hybrid DFT (HSE06) predicts that TiTa2Mn (P4/mmm) has a density of states within about 0.2 eV of the Fermi energy of 0.639 states/eV per atom, an average Fermi velocity of 5.001 10⁵ m/s, a VRH shear modulus G of 105.5 GPa, a VRH Young's modulus of 268.1 GPa, a C11 of 386.2 GPa and a C12 of 93.64 GPa.
HISS predicts that La2AsTe (P4/mmm, no. 123) (lattice fixed to that of La2AsSe) has a density of states within about 0.2 eV of the Fermi energy of 0.265 states/eV per atom and an average Fermi velocity of 9.365 10⁵ m/s.